formula	symmetry	functional	formation energy from the elements [eV/atom]
rocksalt SrTe	Fm-3m	PET-MAD-S 1.6 (machine-learned potential)	-2.1
Cs1 Na3 Rb2 Sb2	R-3m	MACE-MPA-0 (machine-learned potential)	-0.4
Ir1 Ni1 Ti1 Zn1	I-4m2	DFT (LDA)	-0.6
BeHg2ZnTe4	Pmm2	MACE-MPA-0 (machine-learned potential)	-0.3
MgPd5As	P4/mmm	r²SCAN+D3(BJ)	-0.5
Au2 Mg1 Sn1 Te4	I-4	DFT-r2SCAN	-0.3
Ga1 Nb1	Cmcm	DFT-HSE06	-0.4
Hg4 Se2 Te3 Zn1	I-4m2	DFT-PBEsol	-0.2